Computed values

MnMoB2 (I-4m2, No. 119) by r²SCAN -> magnetic moment 0.48 μB/atom